formula & space group & system & theory & result \\
\hline
CaTiF$_6$ (calcium hexafluorotitanate) & - & (001) surface slab, about 8 Å thick & DFT-HSE06 & computed E$_{gap}$ 7.04 eV \\
LaGaSbBi & P21 & P substituting for Bi, 1 in 8 & optB88-vdW & computed HOMO-LUMO gap 0.000 eV \\